Simulation summary

| formula | case | theory | lowest Γ-point phonon frequency excluding acoustic modes (imaginary reported as negative) [cm-1] |
|---|---|---|---|
| hcp iridium | at 20 gigapascals | DFT-r2SCAN | 135.1 |
| cubic calcium titanium oxide | at 8 gigapascals | DFT-PBEsol | -121.6 |